Calculated properties

Task: estimate the PET-OMat-S (machine-learned potential) result for Ba2Zn3HgAl2Ge2 (#5).
Answer: bulk modulus 47 GPa

Task: estimate the r²SCAN result for a neutral titanium vacancy defect in BaLaTi2O6 (#123) (30-atom cell).
Answer: density of states within about 0.4 eV of the Fermi level 0.430 states/eV per atom

Task: estimate the HSE result for the (110) surface of TiRu2Pt2Al3 (#99) (8.7 Å film).
Answer: work function 4.66 eV

Q: What does r²SCAN give for a (110)-oriented film of ScAuAgGa (about 9 Å thick, with Cu for the outermost Ag)?
A: The density of states within about 0.2 eV of the Fermi level is 0.401 states/eV per atom.

Q: What does N12 give for GdCu2Si2 (I4/mmm)?
A: The theoretical band gap is 0.00 eV.

Q: What does r²SCAN give for a neutral Pd vacancy in Ca2Pd6Sn (P-3) (27-atom cell, from the pure elements)?
A: The formation energy is 1.27 eV.

Q: What does r²SCAN give for Co substituting for Rh in a sheet of RhAlCl6 (1 in 4)?
A: The ionization energy is 7.27 eV.

Q: What does r²SCAN give for V5W2Cr (#139)?
A: The lattice constant a is 4.259 Å and the lattice constant c is 12.00 Å.

Task: estimate the GGA-PBEsol result for a neutral Al-on-Pd antisite in PdCuZnAl (P4mm) (32-atom cell, from the pure elements) (remark: doubtful).
Answer: formation energy 1.55 eV

Q: What does PBEsol+SOC give for a potassium atom occupying a molybdenum lattice site in scheelite-type CaMoO4 (1 in 8)?
A: The net spin moment of the cell is 3 μB, the largest spin moment on one atom is 0.336 μB and the largest orbital moment on one atom, in size is 0.002 μB.

Q: What does DFT-LDA give for Ge substituting for Al (6-fold site) in Sc3Cu2Al7 (C2/m) (1 in 21)?
A: The density of states within about 0.4 eV of the Fermi level is 0.400 states/eV per atom.

Q: What does r²SCAN give for a neutral magnesium antisite on the gallium site (5-fold site) in Sr2Mg4InGa3 (#115) (30-atom cell, from the pure elements)?
A: The formation energy is 1.26 eV.

Q: What does WC give for the (110) surface of MgSc2Hf (#123) (11.3 Å film)?
A: The density of states within about 0.2 eV of the Fermi level is 1.422 states/eV per atom.

Task: estimate the HSE result for Ta8Pt (#139).
Answer: density of states within about 0.2 eV of the Fermi level 0.552 states/eV per atom

Q: What does HSE give for Ta6C5 (#12)?
A: The theoretical band gap is 0.00 eV.

Q: What does r²SCAN give for a neutral nickel vacancy defect in Rh7Ni (#225) (32-atom cell, Ni-rich)?
A: The formation energy is 1.72 eV.

Task: estimate the GGA-PBEsol result for SrNi2Al9 (#191).
Answer: density of states within about 0.4 eV of the Fermi level 0.324 states/eV per atom

Q: What does HSEsol give for TaNi2Al2Ge (#139)?
A: The density of states within about 0.4 eV of the Fermi level is 0.199 states/eV per atom.

Q: What does MACE-MPA-0 (machine-learned potential) give for Mg2Zr6Co3Ru5 (#6)?
A: The volume is 16.4 Å³/atom.

Q: What does r²SCAN give for the (001) surface of In8Sn (#139) (5.0 Å film)?
A: The surface energy is 0.38 J/m2.

Q: What does HSE give for the (110) surface of SrSc4Ni5 (P4/mmm) (9.0 Å film)?
A: The density of states within about 0.2 eV of the Fermi level is 0.516 states/eV per atom.

Q: What does GGA-PBEsol give for a neutral germanium antisite on the cobalt site in CoNiZnGe (#216) (32-atom cell)?
A: The density of states within about 0.4 eV of the Fermi level is 0.647 states/eV per atom and the largest spin moment on one atom is 0.000 μB.

Q: What does r²SCAN give for the (010) surface of MnAlSi (Pnma) (4.5 Å film) (remark: doubtful)?
A: The net magnetic moment is 0.91 μB/atom.

Q: What does PET-OMat-S (machine-learned potential) give for the (001) surface of PdAu2Sn2 (#15) (9.8 Å film)?
A: The surface energy is 0.62 J/m2.

Q: What does TM give for LiInSi2O6 clinopyroxene?
A: The theoretical widest gap near the Fermi level is 3.934 eV and the theoretical gap between filled and empty levels is 3.934 eV.

Task: estimate the r²SCAN result for the (101) surface of Ti3Nb2Ru5 (#123) (6.0 Å film).
Answer: density of states within about 0.2 eV of the Fermi level 0.938 states/eV per atom

Q: What does HSE give for the (101) surface of VRh (#123) (10.8 Å film) (remark: doubtful: the cells may differ in a second way, such as a distortion that only some of them made, so their differences needn't come from the stated change)?
A: The work function is 4.56 eV.

Q: What does MACE-MPA-0 (machine-learned potential) give for Zr5Ru4Ni (#123)?
A: The bulk modulus is 169 GPa.

Q: What does optB86b-vdW+U give for a molybdenum atom occupying a vanadium lattice site in MnBiVO5 (#2) (1 in 4)?
A: The net spin moment of the cell is 0.999 μB and the largest spin moment on one atom is 4.616 μB.

Task: estimate the HSE result for a neutral silicon vacancy defect (site 1 of 2) in Ge2Si (#4) (24-atom cell, Si-rich) (remark: doubtful: it includes the strain energy of another functional's geometry).
Answer: formation energy 2.63 eV

Task: estimate the TPSSh result for Pb3STe2 (C2/m).
Answer: theoretical band gap 0.96 eV

Task: estimate the r²SCAN result for Ni substituting for Nb (12-fold site) in Nb2B3 (Cmcm) (12.5% Ni).
Answer: lattice constant a 3.339 Å, lattice constant b 19.32 Å, lattice constant c 3.101 Å, mean distance from the doped site to its 12 nearest neighbours 2.468 Å and change in volume per atom -0.755 %